Computed values

formula & space group & system & theory & remark & total energy with respect to the Cmmm structure [meV/atom] \\
\hline
WMo intermetallic & R-3m, No. 166 & - & PET-OMat-S (machine-learned potential) & - & 391.3 \\
FeCoPt2 intermetallic & R3m, No. 160 & - & MACE-MPA-0 (machine-learned potential) & - & 107.2 \\
TiSi & Cmmm & started as Amm2 & PBE & doubtful: it includes the strain energy of another functional's geometry & -0.55 \\
RhCo3 intermetallic & Pm-3m, No. 221 & - & revPBE & doubtful: it includes the strain energy of another functional's geometry & -7.30 \\
B2 TaW & - & - & r2SCAN & doubtful: it includes the strain energy of another functional's geometry & -39.83 \\
AgAl intermetallic & R-3m, No. 166 & initialized in the CuPt-type phase & LAK & doubtful: it includes the strain energy of another functional's geometry & -44.17 \\
CoAg intermetallic & Pm-3m, No. 221 & - & PBEsol & doubtful: it includes the strain energy of another functional's geometry & 50.35 \\
CuAl3 intermetallic & P4/mmm, No. 123 & - & PBEsol & doubtful: it includes the strain energy of another functional's geometry & -58.15 \\
TiMo intermetallic & R-3m, No. 166 & - & SevenNet-0 (machine-learned potential) & doubtful: it relaxed to a cell whose proportions differ from the given one's by over 8% & 96.44 \\
MnFe3 intermetallic & P4/mmm, No. 123 & - & LDA & doubtful & 118.4 \\
magnesium zinc oxide (Mg3ZnO4) & Pm-3m, No. 221 & - & revPBE & doubtful: it includes the strain energy of another functional's geometry & -1.71 \\
NbW intermetallic & R-3m, No. 166 & - & rSCAN & doubtful: it includes the strain energy of another functional's geometry & 482.9 \\
AsTaO4 & Pnna, No. 52 & - & RPBE & doubtful: it includes the strain energy of another functional's geometry & -184.8 \\
tantalum oxide (Ta2O5) & I4/mmm, No. 139 & - & r2SCAN & - & 162.9 \\
vanadium niobium sulfide (VNbS4) & P2/m, No. 10 & - & PBE & doubtful: it includes the strain energy of another functional's geometry & -7.58 \\
SbNbO4 & Pnna, No. 52 & - & PBEsol & - & -186.6 \\
RuCo intermetallic & Pm-3m, No. 221 & - & PBE & doubtful: it includes the strain energy of another functional's geometry & -33.46 \\
FeCo3 intermetallic & Pm-3m, No. 221 & - & EAM (force field) & - & 5.17 \\
niobium oxide (Nb2O5) & Pbam, No. 55 & - & SevenNet-0 (machine-learned potential) & - & 30.18 \\
PtCu intermetallic & Pm-3m, No. 221 & - & PBEsol & doubtful: it includes the strain energy of another functional's geometry & -13.41 \\
GaAl intermetallic & R-3m, No. 166 & - & PET-OMAD-S (machine-learned potential) & - & -3.29 \\
bismuth tantalum oxide (BiTaO4) & I41/amd, No. 141 & - & PW91 & - & -38.33 \\
bismuth tantalum selenide (BiTaSe4) & I41/amd, No. 141 & - & PBE & - & -117.7 \\
CoCu intermetallic & Pm-3m, No. 221 & - & PBE & doubtful: it includes the strain energy of another functional's geometry & 86.64 \\